DFT results

Calculations on Ba3Sr3Pb2SbGe3 (C2) with r2SCAN+SOC yield a volume of 34.8 Å³ per atom.
With r2SCAN+D3(BJ), we obtain for HfSe6Sn2 (R-3) (-1% biaxial strain parallel to (0001)) a volume of 26.0 Å³ per atom.
Calculations on Ir4MnNb5 (P4/mmm) with r2SCAN meta-GGA yield a volume of 15.6 Å³ per atom.
Calculations on CoGeHf (Pnma) (uniaxially strained by +0.5% along [010]) with BEEF-vdW yield a volume of 15.3 Å³ per atom.
Calculations on Mn5Pd (P-3m1) with N12 (remark: doubtful) yield a volume of 11.2 Å³ per atom.
With GGA-PBEsol, we obtain for NiTe6Ti3 (R-3) a volume of 22.7 Å³ per atom.
With GGA-PBEsol, we obtain for Ag3Ba2In9Sr (Fmm2) a volume of 26.8 Å³ per atom.
Calculations on Pb5S2Se2Te (C2/m) with PET-OMat-S (machine-learned potential) yield a volume of 30.0 Å³ per atom.
Calculations on Ga3NAs2 (Imm2) with GGA-PBEsol yield a volume of 18.3 Å³ per atom.
With DFT-LDA, we obtain for CsRbO2 (C2221) (C2 order with 75% unlike pairs) a volume of 21.8 Å³ per atom.
With BEEF-vdW, we obtain for Co3CuO (Pm-3m) a volume of 10.9 Å³ per atom.
With PET-OMat-S (machine-learned potential), we obtain for Au3Cr (I4/mmm) a volume of 17.2 Å³ per atom.
Calculations on RaSrCaFeO6 (F-43m) with r2SCAN+rVV10 yield a volume of 13.6 Å³ per atom.
Calculations on BaAl2ZrO6 (R-3) with GGA-PBEsol yield a volume of 14.3 Å³ per atom.
With MS0, we obtain for cuprous phosphate (P-43m) a volume of 11.2 Å³ per atom.
With EAM (force field), we obtain for Co2Fe7 (P-3m1) a volume of 11.6 Å³ per atom.